formula & space group & theory & softest optical mode frequency at q = 0 (negative if unstable) [cm⁻¹] \\
\hline
TaOsP & Pnma & PET-MAD-S 1.6 (machine-learned potential) & 85.41 \\